Computed values

[HSE06 hybrid DFT] beta-Si3N4 (P63/m), niobium-for-silicon substitution, charge -1, spin 1, about Cs symmetry, nucleus: Nb with 5 N at 1.96 to 2.60 Å, part of the defect and with the most spin (remark: transition-metal guests' couplings missed their lab check; much of the isotropic part may be the PAW potential's error; the PAW potential put a test molecule's isotropic part far off; the orbital term is left out, and may be large): isotropic ⁹³Nb hyperfine coupling a = -193 MHz
[r2SCAN on HSE06 geometries] monoclinic HfO2, fluorine-for-oxygen substitution neighboring a niobium-for-hafnium substitution, charge +1, spin 1/2, on the O site with 3 Hf at a mean 2.08 Å, about C1 symmetry, nucleus: Nb with 6 O at 1.99 to 2.21 Å and 1 F at 2.22 Å, part of the defect and with the most spin (remark: transition-metal guests' couplings missed their lab check; much of the isotropic part may be the PAW potential's error; the PAW potential put a test molecule's isotropic part far off; the orbital term is left out, and may be large; in a test radical the isotropic part was over 25% off the all-electron value): isotropic ⁹³Nb hyperfine coupling a = -300 MHz
[r2SCAN on HSE06 geometries] wurtzite GaN (P63mc), Nb on Ga's site, charge 0, spin 1, about C3v symmetry, nucleus: Nb with 4 N at 2.06 to 2.16 Å, part of the defect and with the most spin (remark: transition-metal guests' couplings missed their lab check; much of the isotropic part may be the PAW potential's error; the PAW potential put a test molecule's isotropic part far off; the orbital term is left out, and may be large; in a test radical the isotropic part was over 25% off the all-electron value): isotropic ⁹³Nb hyperfine coupling a = -199 MHz
[r2SCAN on HSE06 geometries] diamond-cubic Ge (Fd-3m), Nb on Ge's site, at the measured lattice, charge -1, spin 1, about Td symmetry, nucleus: Nb with 4 Ge at 2.53 Å, part of the defect and with the most spin (remark: transition-metal guests' couplings missed their lab check; a mean over unlike nuclei or directions; much of the isotropic part may be the PAW potential's error; the PAW potential put a test molecule's isotropic part far off; the orbital term is left out, and may be large; in a test radical the isotropic part was over 25% off the all-electron value): isotropic ⁹³Nb hyperfine coupling a = 1.50 MHz